Formula & Space group & Case & Functional & Dilute heat of solution of Cu [eV] & Enthalpy of solution of Cu at saturation [eV] & Cu-induced volume change per dopant atom [Å³] & Change in heat of solution ΔH_sol on going from the elemental reference to saturation [eV] \\
\hline
ScHfTaNbC4 & P2/m & dilute Cu solute & r²SCAN & 2.68 & 2.68 & 9.2 & 0.00 \\
V₂CN & P6₃/mmc, #194 & single copper impurity atom & r²SCAN & 2.90 & 2.90 & 1.3 & 0.00 \\
ZrHf₂C₃ & P-3m1, #164 & single copper impurity atom & r²SCAN & 1.99 & 2.02 & 9.8 & 0.03 \\
W₄Ti₃C₇ & P6₃/mmc, #194 & single copper impurity atom & r²SCAN & 3.60 & 3.60 & -0.1 & 0.00 \\
Mo₅Zr₇C₁₂ & P-62m, #189 & single copper impurity atom & r²SCAN & 2.43 & 2.43 & 9.7 & 0.00 \\
Zr₄CN₃ & P6₃/mmc, #194 & single copper impurity atom & r²SCAN & 1.51 & 1.62 & 8.9 & 0.11 \\
Na14Li & P42/mnm & dilute Cu solute & r²SCAN & 1.09 & 1.15 & -38.9 & 0.07 \\